With HISS, we obtain for oxygen vacancy near the a-HfO2/a-In2O3 interface (1.3 Å into the amorphous In2O3 from interface 1) (remark: one site in one model; one charge is only metastable; the glass itself may hold the carrier; a nearby site is lower; a lower state of another sort isn't counted; a lower structure may be missing; the same calculation in HSE06 missed its lab check) a transition level above valence band of amorphous In2O3 (+2/0) of 3.81 eV.
Calculations on an In atom (neighbours O at 2.05, 2.10, 2.17, 2.18 and 2.20 Å; nearest metal Zn at 3.00 Å; 3.73 Å from the defect) at interstitial H (charge +1; as a hydroxyl; nearest metals Zn at 2.3 Å, Zn at 2.3 Å, Zn at 2.7 Å, Zn at 2.7 Å and Ga at 2.8 Å) in a-InGaZnO (In:Ga:Zn = 2:1:3) with r2SCAN (remark: not checked against measurements; a learned potential made the glass; without the cell's charged background, about 0.2 eV higher per unit of positive charge; with the core hole its sign may differ) yield an initial-state In 1s binding-energy shift (relative to its element's mean in the defect-free film) of -0.03 eV and an initial-state In 1s binding-energy shift (relative to the same atom without the defect) of 0.65 eV.